r2SCAN run on Nb6MoPd (Cmmm), at 6 GPa finished: lattice constant a = 6.425 Å, lattice constant b = 12.84 Å, lattice constant c = 3.256 Å, density = 9.398 g/cm³, mean distance to the nearest neighbour = 2.775 Å, shortest distance from Nb to its first shell of neighbours = 2.758 Å
HSE12 run on GdAgSe2 (I41md), at 6 GPa finished: magnetic moment = 1.8 μB per atom